Simulation summary

HSE06 ΔSCF predicts that an N atom (bonded to 4 Ga at 1.95 to 2.08 Å; 3.0 Å from the defect's centre; 6.2 Å into the GaN from the interface at the N face (000-1) of GaN) at an N vacancy (charge -1; 6.2 Å into the GaN from the interface at the N face (000-1) of GaN) in a stack of fully strained Al0.25Ga0.75N on (0001) GaN (remark: atoms' shifts narrowly missed their lab check; one small model of the interface; the alloy is an ordered stand-in) has a N 1s core-level shift (CLS) referenced to the same atom in the defect-free cell of -0.42 eV.
LAK on r2SCAN geometries predicts that a Ga atom (bonded to 4 O; to 5 O without the defect; 2.40 Å from the defect) at an O vacancy (charge +2; the missing O was bonded to 3 In and 1 Ga; nearest metals In at 2.0 Å, In at 2.2 Å, Ga at 2.4 Å, In at 2.8 Å and Zn at 3.6 Å) in a-InGaZnO4 (low density, 4.75 g/cc) (remark: such values missed their lab check; a learned potential made the glass; includes a lasting rearrangement of the glass) has a ⁷¹Ga quadrupolar coupling constant C_Q of 9.8 MHz.